First-principles data

1. gaseous CCl3Br, name: bromotrichloromethane: binary-encounter-Bethe (BEB) theory on G0W0 levels//ωB97X-D3(BJ) (remark: not checked against measurements) total electron-impact ionization cross section at 12 eV 0.263 Å², total electron-impact ionization cross section at 15 eV 2.35 Å², total electron-impact ionization cross section at 20 eV 6.13 Å², total electron-impact ionization cross section at 30 eV 11.3 Å², total electron-impact ionization cross section at 50 eV 15.3 Å², total electron-impact ionization cross section at 70 eV 15.9 Å²
2. gaseous AsOBr3, name: tribromooxoarsenic: binary-encounter-Bethe (BEB) theory on G0W0 levels//ωB97X-D3(BJ) (remark: not checked against measurements) total electron-impact ionization cross section at 12 eV 0.318 Å², total electron-impact ionization cross section at 15 eV 2.72 Å², total electron-impact ionization cross section at 20 eV 6.90 Å², total electron-impact ionization cross section at 30 eV 12.2 Å², total electron-impact ionization cross section at 50 eV 16.2 Å², total electron-impact ionization cross section at 70 eV 16.8 Å²
3. gaseous IF3, name: iodine trifluoride: binary-encounter-Bethe (BEB) theory on G0W0 levels//ωB97X-D3(BJ) (remark: not checked against measurements) total electron-impact ionization cross section at 12 eV 0.0558 Å², total electron-impact ionization cross section at 15 eV 0.361 Å², total electron-impact ionization cross section at 20 eV 1.64 Å², total electron-impact ionization cross section at 30 eV 4.03 Å², total electron-impact ionization cross section at 50 eV 6.48 Å², total electron-impact ionization cross section at 70 eV 7.42 Å²
4. gaseous SnMe3(OAc), name: (acetato)trimethyltin: binary-encounter-Bethe (BEB) theory on G0W0 levels//ωB97X-D3(BJ) (remark: not checked against measurements) total electron-impact ionization cross section at 12 eV 0.631 Å², total electron-impact ionization cross section at 15 eV 2.44 Å², total electron-impact ionization cross section at 20 eV 7.35 Å², total electron-impact ionization cross section at 30 eV 14.4 Å², total electron-impact ionization cross section at 50 eV 20.2 Å², total electron-impact ionization cross section at 70 eV 21.5 Å²